Simulation summary

According to r2SCAN, SrMg3PbN4 [Cm] (+1.5% uniaxial strain along [001]) has an electron effective mass m* of 0.17 m_0.
At the PBEsol+D3(BJ) level, C4H5N3O2 [P1] (at 2 GPa) (remark: doubtful) shows an electron effective mass m* of 2.77 m_0.
According to r2SCAN, RbKC2O2 [Cmcm] (+3% uniaxial strain along [010]) has an electron effective mass m* of 0.65 m_0.
According to r2SCAN+D4, CaO2 [Pa-3] (remark: doubtful) has an electron effective mass m* of 3.17 m_0.
According to rev-vdW-DF2, Pb5S2I6 [C2/m] has an electron effective mass m* of 0.45 m_0.
At the rev-vdW-DF2 level, AlInCl6 [C2/c] shows an electron effective mass m* of 0.76 m_0.
According to PBEsol, BaZnO2 [P3_121] has an electron effective mass m* of 0.37 m_0.
According to rev-vdW-DF2, ZnGa2S4 [P-3m1] (at 8 GPa) has an electron effective mass m* of 0.44 m_0.
At the TASK level, KBaHgSb [P-43m] (remark: doubtful) shows an electron effective mass m* of 1.21 m_0.
According to LDA, Ga2Al2NP3 [Cm] (+2% biaxial strain in the (100) plane, other dimensions held) has an electron effective mass m* of 0.16 m_0.
According to r2SCAN+D3(BJ), C6H4BrNO3 [P2_1/c] (at 1 GPa) (remark: doubtful) has an electron effective mass m* of 1.99 m_0.
According to rev-vdW-DF2, ordered GaSe0.75S0.25 [P6_3mc] (at 3 GPa) (remark: doubtful) has an electron effective mass m* of 0.34 m_0.
According to LDA, C16H11IO [P1] (remark: doubtful) has an electron effective mass m* of 5.16 m_0.
According to mBJ, KCO2H [Cmcm] has an electron effective mass m* of 2.40 m_0.
At the r2SCAN level, Ga4AlBN6 [R3] shows an electron effective mass m* of 0.26 m_0.
At the PBEsol+D3(BJ) level, In3Al3P2As4 [P3m1] (+1.5% biaxial strain in the (0001) plane) shows an electron effective mass m* of 0.06 m_0.